First-principles data

Compound  Symmetry  Theory  Remark  Result
tetragonal Zr3CuZn2  P4/mmm, tetragonal  HSE06  -  elastic stiffness c33 134.8 GPa; elastic stiffness c44 61.84 GPa; Poisson's ratio (Voigt–Reuss–Hill average) 0.360; longitudinal sound speed in the polycrystalline material 4.718 km s⁻¹; transverse acoustic velocity vT in polycrystalline form 2.207 km s⁻¹; Debye temperature from elastic constants 281.4 K
orthorhombic Ba2CuNiGe6  Amm2, orthorhombic  PBEsol  without LO-TO splitting  highest Γ-point phonon frequency 219 cm^-1
cubic NaMgHgSb  F-43m, cubic  PET-OMAD-S (machine-learned potential)  -  V/N 23.4 Å³ per atom
tetragonal LaTi2CoPd  I4mm, tetragonal  LDA  -  heat of formation -0.39 eV/atom